BLYP predicts that orthorhombic caesium chromium triiodide (CsCrI3) (space group Pbcn, #60) has a largest local magnetic moment (spin contribution) of 3.681 Bohr magnetons. As measured, CsCrI3 (β, Pbcn) has an ordered moment of 3.16 μB (for Cr, 1.2 K, neutron diffraction).
r2SCAN predicts that a Sn_Al center (site 4 of 4) in trigonal InAl2PAs2 (space group P3m1, #156) (1 in 16) has an a-axis length of 4.074 Å, a c-axis lattice parameter of 20.10 Å, a mean dopant-site bond length (CN = 4) of 2.632 Å and a relative change in volume per atom of 1.183 %.